Computed values

tetragonal IrPtCuAl3 (P4mm); PBEsol; volume 13.6 Å3/atom
rhombohedral ReIrCu2As6 (R-3), at a pressure of 4 GPa; PBEsol; volume 16.4 Å3/atom